First-principles data

[SevenNet-0 (machine-learned potential)] Au-In-Sn compound AuInSn (R3m): G_VRH = 4.20 GPa, polycrystalline Young's modulus (Hill) = 12.21 GPa, second-order elastic constant C11 = 42.79 GPa, second-order elastic constant C12 = 39.37 GPa, second-order elastic constant C13 = 48.36 GPa, second-order elastic constant C33 = 81.15 GPa
[PET-OMat-S+D3(BJ) (machine-learned potential)] Cs4Au2PBi (Amm2): G_VRH = 5.93 GPa, polycrystalline Young's modulus (Hill) = 16.02 GPa, Poisson's ratio (Hill) = 0.350, longitudinal wave velocity of the polycrystalline aggregate = 2.030 km s⁻¹, vt (polycrystal) = 0.976 km s⁻¹, θD from the mean sound velocity = 96.46 K
[PET-OMat-S (machine-learned potential)] Ca2SSe (I-42d): G_VRH = 5.01 GPa, polycrystalline Young's modulus (Hill) = 14.36 GPa, second-order elastic constant C11 = 39.37 GPa, second-order elastic constant C12 = 34.91 GPa, second-order elastic constant C13 = 35.05 GPa, second-order elastic constant C33 = 38.11 GPa
[GGA-PBEsol] ScY2Ga2N5 (scandium yttrium gallium nitride) (Imm2), in the ScIn2Ga2N5 lattice: G_VRH = 19.62 GPa, polycrystalline Young's modulus (Hill) = 56.79 GPa, Poisson's ratio (Hill) = 0.448, longitudinal wave velocity of the polycrystalline aggregate = 6.233 km s⁻¹, vt (polycrystal) = 1.921 km s⁻¹
[MACE-MPA-0 (machine-learned potential)] Bi6O8Se (R-3): G_VRH = 17.78 GPa, polycrystalline Young's modulus (Hill) = 43.46 GPa, second-order elastic constant C11 = 66.66 GPa, second-order elastic constant C12 = 15.60 GPa, second-order elastic constant C13 = 11.90 GPa, second-order elastic constant C33 = 34.70 GPa
[PET-OMat-S (machine-learned potential)] MoFe2AuN (P4/mmm): G_VRH = 69.34 GPa, polycrystalline Young's modulus (Hill) = 184.1 GPa, second-order elastic constant C11 = 244.0 GPa, second-order elastic constant C12 = 149.1 GPa, second-order elastic constant C13 = 104.8 GPa, second-order elastic constant C33 = 419.7 GPa
[PET-OMat-S (machine-learned potential)] Sr-Ni-Pb compound SrNiPb3 (I4mm): G_VRH = 11.44 GPa, polycrystalline Young's modulus (Hill) = 31.66 GPa, second-order elastic constant C11 = 67.60 GPa, second-order elastic constant C12 = 35.95 GPa, second-order elastic constant C13 = 33.97 GPa, second-order elastic constant C33 = 64.49 GPa
[GGA-PBEsol] FeBi2F8 (iron bismuth fluoride) (C2/m): G_VRH = 25.82 GPa, polycrystalline Young's modulus (Hill) = 69.35 GPa, maximum atom-resolved spin moment = 3.427 Bohr magnetons, Poisson's ratio (Hill) = 0.343, longitudinal wave velocity of the polycrystalline aggregate = 4.060 km s⁻¹, vt (polycrystal) = 1.986 km s⁻¹